First-principles data

We ran r2SCAN+rVV10//rev-vdW-DF2 on the reaction CH3OH* → CH3O* + H* on Ru(0001) precovered with 1.3 DMBD per nm² (1.59 nm² cell, dmbd: 2,3-dimethylbutadiene) (remark: the same calculation in rev-vdW-DF2 missed its lab check on clean surfaces' barriers; any barrier to entering the layer is left out) and found that its transition-state energy referenced to the vapour-phase reactant is -0.17 eV.